DFT results

BaBi$_2$B$_4$O$_{10}$ in P2$_1$/c, No. 14, hydrogen in an interstitial position by DFT-HSE06 -> transition level above valence band (+1/-1) 3.19 eV, transition level below conduction band (+1/-1) 1.51 eV
bixbyite diindium trioxide, magnesium incorporated on the indium sublattice neighboring an indium monovacancy by PBE0 (remark: Mg_In–v_In(-4) may not be converged) -> transition level above valence band (-3/-4) 2.97 eV
Ge$_5$Si$_{11}$ in P1, No. 1, germanium monovacancy, on the 1a site, fractional coordinates 0.49, 0.43, 0.69 by DFT-HSE06 (remark: further charges may be stable) -> transition level above valence band (+1/0) 0.11 eV, transition level below conduction band (+1/0) 0.97 eV, transition level above valence band (0/-1) 0.71 eV, transition level below conduction band (0/-1) 0.37 eV
pyrochlore Y2Ge2O7 in Fd-3m, interstitial O by r2SCAN with HSE06 band edges -> transition level above valence band (-1/-2) 3.60 eV, transition level below conduction band (-1/-2) 1.58 eV
CuZn$_3$InS$_5$ in P1, No. 1, sulfur monovacancy, on the 1a site, fractional coordinates 0.37, 0.2, 0.4 by r2SCAN with HSE06 band edges (remark: further charges may be stable) -> transition level above valence band (+2/0) 1.00 eV, transition level below conduction band (+2/0) 1.18 eV
Ba$_2$OSe in Pmn2$_1$, No. 31, fluorine incorporated on the selenium sublattice by r2SCAN+rVV10 with HSE06 band edges -> transition level above valence band (+1/0) 2.74 eV, transition level below conduction band (+1/0) 0.16 eV
CsAgO in I4/mmm, No. 139, cesium self-interstitial by r2SCAN+rVV10 with HSE06 band edges -> transition level above valence band (+1/0) 2.62 eV, transition level below conduction band (+1/0) 0.12 eV
alpha-trimagnesium dibismuthide in P-3m1, No. 164, bismuth monovacancy by DD-RSH-CAM (remark: further charges may be stable) -> transition level above valence band (+1/0) 0.18 eV, transition level below conduction band (+1/0) 0.00 eV
quartz-type germanium(IV) oxide, phosphorus incorporated on the germanium sublattice neighboring a germanium monovacancy by DFT-HSE06 (remark: the host may rearrange around P_Ge–v_Ge(+1); the host may rearrange around P_Ge–v_Ge(0); P_Ge–v_Ge can rearrange into a lower defect) -> transition level above valence band (+1/0) 2.94 eV, transition level below conduction band (+1/0) 2.53 eV
yttrium cyanamide in R-3c, No. 167, nitrogen monovacancy by DFT-HSE06 -> transition level above valence band (-2/-3) 5.20 eV, transition level below conduction band (-2/-3) 0.03 eV
Cu$_2$Al$_2$Se$_3$S in C2, No. 5, sulfur monovacancy by r2SCAN with HSE06 band edges -> transition level above valence band (+2/0) 0.34 eV, transition level below conduction band (+2/0) 2.12 eV, transition level above valence band (0/-1) 1.84 eV, transition level below conduction band (0/-1) 0.62 eV, transition level above valence band (-1/-2) 2.38 eV, transition level below conduction band (-1/-2) 0.08 eV
Ga$_4$Sb$_3$As in I-42m, No. 121, magnesium incorporated on the gallium sublattice by DD-RSH-CAM -> transition level above valence band (0/-1) 0.02 eV, transition level below conduction band (0/-1) 0.92 eV
chalcopyrite BeGeP$_2$, aluminum incorporated on the germanium sublattice by DFT-HSE06 -> transition level above valence band (0/-1) 0.06 eV, transition level below conduction band (0/-1) 1.56 eV
stannous telluride in Pnma, No. 62, neodymium incorporated on the tin sublattice by r2SCAN+rVV10 with HSE06 band edges (remark: 4f levels left out) -> transition level above valence band (+1/0) 0.46 eV, transition level below conduction band (+1/0) 0.00 eV
Cu2B2SeS3 in C2, Ho on Cu's site by r2SCAN with HSE06 band edges (remark: further charges may be stable; 4f levels left out) -> transition level above valence band (+2/+1) 1.49 eV, transition level below conduction band (+2/+1) 1.08 eV, transition level above valence band (+1/0) 1.55 eV, transition level below conduction band (+1/0) 1.02 eV, transition level above valence band (0/-2) 2.37 eV, transition level below conduction band (0/-2) 0.20 eV
Ti2Ni2AlBi in I-42d, Bi-site Te by DFT-HSE06 -> transition level above valence band (+1/0) 0.65 eV, transition level below conduction band (+1/0) 0.01 eV